Calculations on a (11-20)-oriented slab of Pt7Ni2 (about 7 Å thick ({211} on the underlying cubic axes), with Pd for the outermost Pt) with HSEsol yield a near-Fermi-level density of states (DOS, window half-width ≈ 0.2 eV) of 0.478 states/eV per atom, a spin polarization P close to the Fermi level of -40.45 % and a largest local magnetic moment (spin contribution) of 1.475 Bohr magnetons.
Calculations on a (0001)-oriented surface of trigonal Fe3Co4Ge2 (P-3m1) (14.8 Å film) with PBEsol yield a near-Fermi-level density of states (DOS, window half-width ≈ 0.2 eV) of 0.540 states/eV per atom, a spin polarization P close to the Fermi level of -31.78 % and a largest local magnetic moment (spin contribution) of 2.954 Bohr magnetons.
With HSE06, we obtain for tetragonal Pt3Au (P4/mmm) a near-Fermi-level density of states (DOS, window half-width ≈ 0.2 eV) of 0.869 states/eV per atom.
With r²SCAN, we obtain for a (101)-oriented slab of RhAu4 (about 10 Å thick ({531} on the underlying cubic axes), with Ag for the outermost Au) (remark: doubtful) a near-Fermi-level density of states (DOS, window half-width ≈ 0.2 eV) of 0.716 states/eV per atom.
With r²SCAN, we obtain for a (110)-oriented surface of tetragonal Y3NbRu4 (P4/mmm) (4.6 Å film) a near-Fermi-level density of states (DOS, window half-width ≈ 0.2 eV) of 0.608 states/eV per atom.
Calculations on a (010)-oriented surface of orthorhombic Pt5NiGe4 (Amm2) (6.9 Å film) with PBEsol (remark: doubtful) yield a near-Fermi-level density of states (DOS, window half-width ≈ 0.2 eV) of 0.434 states/eV per atom.
With r²SCAN+rVV10+SOC, we obtain for a (10-10)-oriented surface of trigonal HfZr2C3 (P-3m1) (11.4 Å film) a near-Fermi-level density of states (DOS, window half-width ≈ 0.2 eV) of 0.402 states/eV per atom.
Calculations on orthorhombic Pt5NiGe3 (Amm2) with HISS yield a near-Fermi-level density of states (DOS, window half-width ≈ 0.2 eV) of 0.188 states/eV per atom.
Calculations on the (100) surface of La2Ru2Al (Immm) (6.0 Å film) with PBEsol (remark: doubtful) yield a near-Fermi-level density of states (DOS, window half-width ≈ 0.2 eV) of 0.765 states/eV per atom.
Calculations on the (100) surface of MnIr2Co (I-4m2) (7.3 Å film) with r²SCAN yield a near-Fermi-level density of states (DOS, window half-width ≈ 0.2 eV) of 0.955 states/eV per atom, a spin polarization P close to the Fermi level of -12.18 % and a largest local magnetic moment (spin contribution) of 3.974 Bohr magnetons.
Calculations on a (100)-oriented surface of tetragonal HfNbPd (P4/nmm) (6.8 Å film) with PBEsol yield a near-Fermi-level density of states (DOS, window half-width ≈ 0.2 eV) of 1.064 states/eV per atom.
With GAM, we obtain for a (10-10)-oriented surface of rhombohedral YSc3Ni4 (R-3m) (5.1 Å film) a near-Fermi-level density of states (DOS, window half-width ≈ 0.2 eV) of 0.930 states/eV per atom.
With PBEsol, we obtain for a (001)-oriented surface of tetragonal Nb2Mo (I4/mmm) (4.9 Å film) a near-Fermi-level density of states (DOS, window half-width ≈ 0.2 eV) of 0.858 states/eV per atom.
Calculations on CaNiSi2 (P63/mmc) with r²SCAN yield a near-Fermi-level density of states (DOS, window half-width ≈ 0.2 eV) of 0.293 states/eV per atom.
With rev-vdW-DF2, we obtain for the (001) surface of PdAu2Sn2 (C2/c) (13.1 Å film) a near-Fermi-level density of states (DOS, window half-width ≈ 0.2 eV) of 0.411 states/eV per atom.
Calculations on a (100)-oriented surface of tetragonal FeRh2Co (I-4m2) (5.5 Å film) with HSE06 yield a near-Fermi-level density of states (DOS, window half-width ≈ 0.2 eV) of 0.429 states/eV per atom, a spin polarization P close to the Fermi level of -43.78 % and a largest local magnetic moment (spin contribution) of 3.555 Bohr magnetons.
With rMS-RPBEl, we obtain for a (001)-oriented surface of tetragonal ZrNbSn (I4/mmm) (15.4 Å film) a near-Fermi-level density of states (DOS, window half-width ≈ 0.2 eV) of 0.694 states/eV per atom.
With MS-PBEl, we obtain for the (100) surface of PrAgSb2 (P4/nmm) (4.3 Å film) a near-Fermi-level density of states (DOS, window half-width ≈ 0.2 eV) of 1.148 states/eV per atom, a spin polarization P close to the Fermi level of 63.07 % and a largest local magnetic moment (spin contribution) of 2.210 Bohr magnetons.
With HISS, we obtain for the (100) surface of CrPtNi3 (C2/m) (12.7 Å film) a near-Fermi-level density of states (DOS, window half-width ≈ 0.2 eV) of 0.590 states/eV per atom.
Calculations on cubic LaYAgZn (F-43m) with PBEsol yield a near-Fermi-level density of states (DOS, window half-width ≈ 0.2 eV) of 1.108 states/eV per atom, a mean Fermi velocity ⟨vF⟩ of 2.944 10⁵ m/s, a G_Hill of 23.30 GPa, an E_Hill of 62.13 GPa, a C11 of 81.18 GPa and a C12 of 52.71 GPa.
With HSE06, we obtain for monoclinic W4Mo2C3 (Cm) a near-Fermi-level density of states (DOS, window half-width ≈ 0.2 eV) of 0.479 states/eV per atom.
With PBEsol, we obtain for orthorhombic BaMg2Ga6 (Immm) a near-Fermi-level density of states (DOS, window half-width ≈ 0.2 eV) of 0.328 states/eV per atom, a G_Hill of 29.36 GPa, an E_Hill of 73.48 GPa, a polycrystalline Poisson's ratio ν (Hill average) of 0.251, an aggregate compressional wave velocity VP of 4.130 km/s and a S-wave velocity of the polycrystalline material of 2.380 km/s.
With PBEsol, we obtain for a (110)-oriented surface of tetragonal HfAuIn (I4/mmm) (7.2 Å film) a near-Fermi-level density of states (DOS, window half-width ≈ 0.2 eV) of 0.553 states/eV per atom.
Calculations on a (010)-oriented surface of orthorhombic CaZn2Sb2 (Amm2) (12.9 Å film) with optPBE-vdW yield a near-Fermi-level density of states (DOS, window half-width ≈ 0.2 eV) of 0.087 states/eV per atom.
Calculations on a (100) film of LaZn2GaAl (about 10 Å thick ({100} on the underlying tetragonal axes), with In for the outermost Al) with r²SCAN (remark: doubtful) yield a near-Fermi-level density of states (DOS, window half-width ≈ 0.2 eV) of 0.523 states/eV per atom.
Calculations on orthorhombic TaW3 (Immm) with HSE06 yield a near-Fermi-level density of states (DOS, window half-width ≈ 0.2 eV) of 0.299 states/eV per atom and a mean Fermi velocity ⟨vF⟩ of 8.635 10⁵ m/s.
With r²SCAN+D3(BJ), we obtain for a (100)-oriented surface of orthorhombic ScTiN (Pnma) (5.3 Å film) (remark: doubtful: the cells may differ in a second way, such as a distortion that only some of them made, so their differences needn't come from the stated change) a near-Fermi-level density of states (DOS, window half-width ≈ 0.2 eV) of 0.850 states/eV per atom.
With PBEsol, we obtain for a (10-10)-oriented surface of trigonal Mg3RhPt2 (P-3m1) (3.8 Å film) (remark: doubtful) a near-Fermi-level density of states (DOS, window half-width ≈ 0.2 eV) of 0.812 states/eV per atom.
Calculations on the (11-20) surface of MgNi4P2 (R-3m) (5.6 Å film) with r²SCAN yield a near-Fermi-level density of states (DOS, window half-width ≈ 0.2 eV) of 0.551 states/eV per atom.
Calculations on a (11-20)-oriented surface of trigonal Co2PtNiCu4 (P3m1) (5.1 Å film) with r²SCAN yield a near-Fermi-level density of states (DOS, window half-width ≈ 0.2 eV) of 0.597 states/eV per atom, a spin polarization P close to the Fermi level of -41.32 % and a largest local magnetic moment (spin contribution) of 2.097 Bohr magnetons.
Calculations on monoclinic Sc2Zr2N3 (C2/m) with HSE06 yield a near-Fermi-level density of states (DOS, window half-width ≈ 0.2 eV) of 0.262 states/eV per atom.
With r²SCAN, we obtain for a (010)-oriented surface of orthorhombic VCr (Cmmm) (6.2 Å film) a near-Fermi-level density of states (DOS, window half-width ≈ 0.2 eV) of 1.145 states/eV per atom.